formula, space group, functional, result
C₁₀H₁₁N₃O₂, "P-1, triclinic", r2SCAN+rVV10, average atomic basin volume of carbon from Bader analysis 9.3 Å3; average atomic basin volume of hydrogen from Bader analysis 6.3 Å3; average atomic basin volume of oxygen from Bader analysis 16.4 Å3; average atomic basin volume of nitrogen from Bader analysis 14.0 Å3
AlBa₂SbSe₅, "Cmc2₁, orthorhombic", r2SCAN+rVV10, average atomic basin volume of barium from Bader analysis 26.7 Å3; average atomic basin volume of aluminum from Bader analysis 6.7 Å3; average atomic basin volume of antimony from Bader analysis 23.0 Å3; average atomic basin volume of selenium from Bader analysis 35.9 Å3
BiZn₄Ag₈, "I4/mmm, tetragonal", r2SCAN, average atomic basin volume of silver from Bader analysis 18.2 Å3; average atomic basin volume of zinc from Bader analysis 13.6 Å3; average atomic basin volume of bismuth from Bader analysis 27.1 Å3
Sr₅(PO₄)₃Cl (strontium chlorophosphate), "P6₃/m, hexagonal", r2SCAN, average atomic basin volume of strontium from Bader analysis 16.7 Å3; average atomic basin volume of phosphorus from Bader analysis 2.8 Å3; average atomic basin volume of oxygen from Bader analysis 15.5 Å3; average atomic basin volume of chlorine from Bader analysis 27.1 Å3
IrTa₃, "Pm-3n, cubic", r2SCAN, average atomic basin volume of tantalum from Bader analysis 14.9 Å3; average atomic basin volume of iridium from Bader analysis 23.2 Å3
SnIn₂Rh₃Y₃, "Amm2, orthorhombic", r2SCAN, average atomic basin volume of yttrium from Bader analysis 15.5 Å3; average atomic basin volume of rhodium from Bader analysis 25.1 Å3; average atomic basin volume of indium from Bader analysis 22.4 Å3; average atomic basin volume of tin from Bader analysis 23.2 Å3
Mn₂Ru(CN)₆ (manganese(II) hexacyanoruthenate(II)), "P-31m, trigonal", r2SCAN, average atomic basin volume of manganese from Bader analysis 10.5 Å3; average atomic basin volume of ruthenium from Bader analysis 12.8 Å3; average atomic basin volume of carbon from Bader analysis 11.0 Å3; average atomic basin volume of nitrogen from Bader analysis 18.0 Å3
NiMnLaSi₂, "I-4m2, tetragonal", r2SCAN, average atomic basin volume of lanthanum from Bader analysis 20.6 Å3; average atomic basin volume of manganese from Bader analysis 13.2 Å3; average atomic basin volume of nickel from Bader analysis 14.9 Å3; average atomic basin volume of silicon from Bader analysis 19.0 Å3
Al₂GaZn₈, "C2/m, monoclinic", r2SCAN, average atomic basin volume of zinc from Bader analysis 15.2 Å3; average atomic basin volume of gallium from Bader analysis 16.7 Å3; average atomic basin volume of aluminum from Bader analysis 13.3 Å3
Cu3Cr(PO4)4, Pm, r2SCAN+U, average atomic basin volume of copper from Bader analysis 9.8 Å3; average atomic basin volume of chromium from Bader analysis 7.5 Å3; average atomic basin volume of phosphorus from Bader analysis 2.8 Å3; average atomic basin volume of oxygen from Bader analysis 14.6 Å3
RhCa₄, "Pm-3m, cubic", r2SCAN, average atomic basin volume of calcium from Bader analysis 25.6 Å3; average atomic basin volume of rhodium from Bader analysis 72.0 Å3
Mn₈Sr₁₃O₃₀, "P-1, triclinic", r2SCAN+U, average atomic basin volume of strontium from Bader analysis 16.4 Å3; average atomic basin volume of manganese from Bader analysis 6.6 Å3; average atomic basin volume of oxygen from Bader analysis 13.8 Å3
PtNi, "Cm, monoclinic", r2SCAN, average atomic basin volume of nickel from Bader analysis 10.3 Å3; average atomic basin volume of platinum from Bader analysis 16.2 Å3
UCrSr₂O₆, "P2₁/c, monoclinic", r2SCAN+U, average atomic basin volume of strontium from Bader analysis 16.3 Å3; average atomic basin volume of chromium from Bader analysis 7.8 Å3; average atomic basin volume of uranium from Bader analysis 14.7 Å3; average atomic basin volume of oxygen from Bader analysis 13.4 Å3
Y₅PSe₄, "I4/mmm, tetragonal", r2SCAN, average atomic basin volume of yttrium from Bader analysis 16.0 Å3; average atomic basin volume of phosphorus from Bader analysis 31.5 Å3; average atomic basin volume of selenium from Bader analysis 31.5 Å3
Al₂InZnY₄, "R-3m, rhombohedral", r2SCAN, average atomic basin volume of yttrium from Bader analysis 17.9 Å3; average atomic basin volume of zinc from Bader analysis 26.2 Å3; average atomic basin volume of indium from Bader analysis 32.6 Å3; average atomic basin volume of aluminum from Bader analysis 30.9 Å3
Ga₃TlCs₂F₁₂, "R-3m, rhombohedral", r2SCAN, average atomic basin volume of cesium from Bader analysis 37.0 Å3; average atomic basin volume of thallium from Bader analysis 27.3 Å3; average atomic basin volume of gallium from Bader analysis 6.5 Å3; average atomic basin volume of fluorine from Bader analysis 14.7 Å3
Sr4Ca4Mn7FeO24, Cm, r2SCAN+U, average atomic basin volume of strontium from Bader analysis 14.3 Å3; average atomic basin volume of calcium from Bader analysis 11.3 Å3; average atomic basin volume of manganese from Bader analysis 6.5 Å3; average atomic basin volume of iron from Bader analysis 6.5 Å3; average atomic basin volume of oxygen from Bader analysis 11.4 Å3
CuAsOSe, "P2₁, monoclinic", r2SCAN, average atomic basin volume of copper from Bader analysis 14.1 Å3; average atomic basin volume of arsenic from Bader analysis 18.2 Å3; average atomic basin volume of oxygen from Bader analysis 15.4 Å3; average atomic basin volume of selenium from Bader analysis 26.8 Å3
Ga₂In₇Sr₃, "Cmmm, orthorhombic", r2SCAN, average atomic basin volume of strontium from Bader analysis 21.0 Å3; average atomic basin volume of indium from Bader analysis 31.3 Å3; average atomic basin volume of gallium from Bader analysis 26.2 Å3
C₂₀H₁₄F₄I₂N₄O₂, "P-1, triclinic", r2SCAN+rVV10, average atomic basin volume of carbon from Bader analysis 9.5 Å3; average atomic basin volume of hydrogen from Bader analysis 5.9 Å3; average atomic basin volume of oxygen from Bader analysis 18.1 Å3; average atomic basin volume of nitrogen from Bader analysis 14.6 Å3; average atomic basin volume of iodine from Bader analysis 41.7 Å3; average atomic basin volume of fluorine from Bader analysis 16.1 Å3
Ni₉Cr₂Sb, "P4/mmm, tetragonal", r2SCAN, average atomic basin volume of chromium from Bader analysis 9.8 Å3; average atomic basin volume of nickel from Bader analysis 11.4 Å3; average atomic basin volume of antimony from Bader analysis 15.7 Å3
Tl₂Cr₂O₇ (thallium dichromate), "P-1, triclinic", r2SCAN, average atomic basin volume of thallium from Bader analysis 27.5 Å3; average atomic basin volume of chromium from Bader analysis 7.3 Å3; average atomic basin volume of oxygen from Bader analysis 16.4 Å3
Al₄ZrC₄, "P-3m1, trigonal", r2SCAN, average atomic basin volume of zirconium from Bader analysis 11.4 Å3; average atomic basin volume of aluminum from Bader analysis 4.4 Å3; average atomic basin volume of carbon from Bader analysis 19.3 Å3